Calculations on Si on Al's site at the antiphase boundary on (112) in AlRu (Pm-3m) (with a shift of 1/2[11-1], after sliding sideways from the ideal structure) with r²SCAN (remark: not checked against measurements) yield a segregation energy (on the site nearest the fault plane, negative if bound) of 0.263 eV and a segregation energy (on the lowest site near the fault, negative if bound) of 0.209 eV.
With PBEsol, we obtain for Hf0.5Zr0.5O2:Be (Pca2₁, 3.12% cation-site substitution, 1.56% of O sites vacant for charge balance) (stress-free, one quasi-random Zr16Hf15BeO63 cell, single domain, axis 1 the long one and 3 along the polarization as counted from fluorite) (remark: not checked against measurements) an elastic constant C44 of 80 GPa, an elastic constant C55 of 76 GPa and an elastic constant C66 of 111 GPa.